Calculated properties

When Ni replacing Sn in Sn2Rh (I4/mcm) (1 out of 16) is calculated with SG4, the DOS near EF (about ±0.4 eV) is 0.491 states/eV per atom. We ran DFT-HSE06 on Ni2PdCo3 (101) (P4/mmm) (thickness t = 7.3 Å) (remark: doubtful: it includes the strain energy of another functional's geometry) and found that its surface energy is 1.59 J/m^2.